First-principles data

[r2SCAN-D4//ωB97X-D3(BJ)] the gas-phase dissociative electron attachment e⁻ + HfF3(NH3) → HfF2(NH3) + F⁻ (remark: not checked against measurements; the spin-orbit correction may lower a closed shell slightly too much): minimum energy thermochemically required for the reaction at 0 K = 3.60 eV
[r2SCAN-D4//ωB97X-D3(BJ)] the gas-phase dissociative ionization e⁻ + HfH(iPr)3 → Hf(iPr)3 + H⁺ + 2 e⁻ (remark: not checked against measurements): minimum energy thermochemically required for the reaction at 0 K = 17.09 eV
[r2SCAN-D4//ωB97X-D3(BJ)] gas-phase ion-pair formation e⁻ + GeH2Et2 → GeH2Et⁻ + C2H5⁺ + e⁻ (remark: not checked against measurements): minimum energy thermochemically required for the reaction at 0 K = 9.78 eV
[r2SCAN-D4//ωB97X-D3(BJ)] the gas-phase dissociative ionization e⁻ + SiH3F → SiH3 + F⁺ + 2 e⁻ (remark: not checked against measurements): minimum energy thermochemically required for the reaction at 0 K = 23.77 eV
[CCSD(T)//ωB97X-D3(BJ)] gas-phase dissociative electron attachment e⁻ + AsMe2(iPr) → AsMe2⁻ + iPr (remark: not checked against measurements): minimum energy thermochemically required for the reaction at 0 K = 1.89 eV
[CCSD(T)//ωB97X-D3(BJ)] electron-impact ion-pair formation from gas-phase TaFCl giving TaCl⁺ and F⁻ (remark: not checked against measurements; a ground state's spin is unsure): minimum energy thermochemically required for the reaction at 0 K = 10.78 eV
[CCSD(T)//ωB97X-D3(BJ)] gas-phase dissociative ionization e⁻ + TiMeCl3 → TiCl3 + CH3⁺ + 2 e⁻ (remark: not checked against measurements; some of this molecule's thresholds have a large triples correction): minimum energy thermochemically required for the reaction at 0 K = 12.18 eV
[B2GP-PLYP-D3(BJ)//ωB97X-D3(BJ)] gas-phase dissociative ionization e⁻ + MoMeF2 → MoMeF⁺ + F + 2 e⁻ (remark: not checked against measurements): minimum energy thermochemically required for the reaction at 0 K = 13.46 eV
[PBE0-D3(BJ)//ωB97X-D3(BJ)] gas-phase dissociative ionization e⁻ + TiCpCl3 → TiCl3 + Cp⁺ + 2 e⁻ (remark: not checked against measurements): minimum energy thermochemically required for the reaction at 0 K = 11.33 eV
[r2SCAN-D4//ωB97X-D3(BJ)] gas-phase dissociative ionization e⁻ + AsEt2 → AsEt⁺ + C2H5 + 2 e⁻ (remark: not checked against measurements): minimum energy thermochemically required for the reaction at 0 K = 10.78 eV
[PBE0-D3(BJ)//ωB97X-D3(BJ)] the gas-phase dissociative ionization e⁻ + NiCl2(AsH3) → NiCl(AsH3) + Cl⁺ + 2 e⁻ (remark: not checked against measurements; the double hybrid and the other functionals disagree): minimum energy thermochemically required for the reaction at 0 K = 16.06 eV
[ωB97M-V//ωB97X-D3(BJ)] the gas-phase dissociative electron attachment e⁻ + SiHF3 → SiHF2⁻ + F (remark: not checked against measurements): minimum energy thermochemically required for the reaction at 0 K = 5.18 eV
[ωB97M-V//ωB97X-D3(BJ)] F-loss channel forming SnF2⁻ in DEA to gaseous SnF3 (remark: not checked against measurements): minimum energy thermochemically required for the reaction at 0 K = 1.50 eV
[PBE0-D3(BJ)//ωB97X-D3(BJ)] gas-phase electron-impact dissociative ionization e + Co(CO)2(NO)(PH3) → Co(CO)2(PH3)⁺ + NO + 2e (remark: not checked against measurements): minimum energy thermochemically required for the reaction at 0 K = 8.38 eV
[B2GP-PLYP-D3(BJ)//ωB97X-D3(BJ)] the gas-phase dissociative ionization e⁻ + SnCl3(OtBu) → SnCl3 + OtBu⁺ (rearranged) + 2 e⁻ (remark: not checked against measurements): minimum energy thermochemically required for the reaction at 0 K = 9.09 eV
[r2SCAN-D4//ωB97X-D3(BJ)] gas-phase dissociative electron attachment e⁻ + SiPhF2 → SiPhF + F⁻ (remark: not checked against measurements): minimum energy thermochemically required for the reaction at 0 K = 2.03 eV
[PBE0-D3(BJ)//ωB97X-D3(BJ)] gas-phase ion-pair formation e⁻ + InMe3(thf) → InMe2(thf)⁺ + CH3⁻ + e⁻, thf: tetrahydrofuran (remark: not checked against measurements): minimum energy thermochemically required for the reaction at 0 K = 7.61 eV
[B2GP-PLYP-D3(BJ)//ωB97X-D3(BJ)] gas-phase dissociative ionization e⁻ + ZnMe(OMe) → ZnMe⁺ + OCH3 + 2 e⁻ (remark: not checked against measurements): minimum energy thermochemically required for the reaction at 0 K = 10.97 eV
[ωB97M-V//ωB97X-D3(BJ)] the gas-phase ion-pair formation e⁻ + ZrCl(OMe)3 → ZrCl(OMe)2⁺ + OCH3⁻ + e⁻ (remark: not checked against measurements): minimum energy thermochemically required for the reaction at 0 K = 9.87 eV
[ωB97M-V//ωB97X-D3(BJ)] the gas-phase dissociative ionization e⁻ + As(vinyl)2 → As(vinyl)⁺ + C2H3 + 2 e⁻ (remark: not checked against measurements): minimum energy thermochemically required for the reaction at 0 K = 11.27 eV
[ωB97M-V//ωB97X-D3(BJ)] gas-phase dissociative electron attachment e⁻ + HNEtMe → NEtMe⁻ + H, parent molecule: ethylmethylamine (remark: not checked against measurements): minimum energy thermochemically required for the reaction at 0 K = 3.35 eV
[r2SCAN-D4//ωB97X-D3(BJ)] gas-phase dissociative attachment (e + Al(NCO)2 → NCO + Al(NCO)⁻) (remark: not checked against measurements): minimum energy thermochemically required for the reaction at 0 K = 3.05 eV
[ωB97M-V//ωB97X-D3(BJ)] gas-phase ion-pair formation e⁻ + n-C3F7OCH3 → C2F5⁻ + CH3OCF2⁺ + e⁻, parent molecule: heptafluoropropyl methyl ether (remark: not checked against measurements): minimum energy thermochemically required for the reaction at 0 K = 9.15 eV
[r2SCAN-D4//ωB97X-D3(BJ)] EI fragmentation Se(NH2)2 + e⁻ → [NH2]⁺ + Se(NH2) + 2e⁻ (gas phase) (remark: not checked against measurements): minimum energy thermochemically required for the reaction at 0 K = 13.22 eV